First-principles data

| crystal | symmetry | system | functional | remark | result |
|---|---|---|---|---|---|
| RuCoAl2 | No. 123 | at 3 GPa | DFT-PBEsol | - | volume 12.1 Å³/atom |
| LuYAl2O6 | No. 123 | - | DFT-PBE | - | lattice constant a 5.217 Å; lattice constant c 3.688 Å; density 6.845 g/cm³; mean distance to the nearest neighbour 1.996 Å |
| Mg3CdS4 | P-43m | -3% biaxial strain in the (111) plane | DFT-PBEsol | - | hole mass (harmonic mean over directions) 0.582 m_e; energy relative to the unstrained cell 13.76 meV/atom; mean in-plane stress, positive in tension -3.164 GPa |
| Li3Ag3PAs | No. 156 | +1% uniaxial strain along [0001] | DFT-PBEsol | - | volume 16.4 Å³/atom |
| Mo2SSeTe2 | P-6m2 | P-6m2 order with 0% unlike pairs | PET-OMat-S (machine-learned potential) | doubtful: it includes the strain energy of another functional's geometry | formation energy -0.47 eV/atom |
| Hf3Zr2TiN6 | C2/m | +3.6% uniaxial strain along [001], other dimensions held | PET-OMAD-S (machine-learned potential) | - | energy relative to the unstrained cell 18.29 meV/atom; uniaxial stress, positive in tension 13.87 GPa |
| Tl3AsS3 | No. 160 | +6.75% shear strain between [0001] and [11-20] | DFT-PBE | - | theoretical band gap 0.74 eV |
| WMoSe4 | - | sheet | DFT-PBEsol | - | electron affinity 3.81 eV |